{"compound": "K2CaSnO4", "space_group": "C2/m", "method": "HSE06 hybrid DFT", "computed least direct gap [eV]": 3.99, "density [g/cm³]": 4.21, "energy above competing phases [meV/atom]": 2}
{"compound": "NdOBr", "space_group": "P4/nmm, tetragonal", "method": "r2SCAN+rVV10", "remark": "4f levels left out", "computed least direct gap [eV]": 4.90}
{"compound": "LiCrF6", "space_group": "P-1", "method": "r2SCAN+U+rVV10", "computed least direct gap [eV]": 0.72}
{"compound": "CaSr2Li2Na2Si2N6", "space_group": "Cm, monoclinic", "method": "HSE06 hybrid DFT", "computed least direct gap [eV]": 3.46, "computed band gap with spin-orbit coupling [eV]": 3.24}